We ran PBE+D3(BJ) on Mg2SiGeO6 (Cm) and found that its effective mass of electrons is 0.42 mₑ.